Simulation summary

r²SCAN run on Na2Sn3GeTe6 (C2/m) finished: density = 5.706 g/cm3, average nearest-neighbour interatomic distance = 3.056 angstrom, lattice parameter a = 19.24 angstrom, lattice parameter b = 4.317 angstrom, c lattice constant = 8.966 angstrom, conventional-cell β = 104.2 °
PBEsol run on Co7Pd (P-6m2), +0.5% biaxial strain in the (10-10) plane finished: density of states within about 0.2 eV of the Fermi energy = 0.848 states/eV per atom, DOS spin polarization near E_F = -62.58 %, maximum site-projected spin moment = 1.715 μB, energy relative to the unstrained structure = 0.666 meV/atom, mean biaxial stress (tension positive) = 2.083 GPa
r²SCAN run on ZnVAlO4 (Imma), ISPIN = 1 finished: mean atomic volume = 10 Å^3/atom
PET-OMat-S (machine-learned potential) run on Zr3Ge (Pm-3n), in the unit cell of Nb3Ge finished: shear modulus (VRH average) = 62.06 GPa, Young's modulus (Voigt–Reuss–Hill average) = 167.6 GPa, c11 = 319.7 GPa, c12 = 120.8 GPa, c44 = 44.81 GPa, Poisson's ratio (Voigt–Reuss–Hill average) = 0.351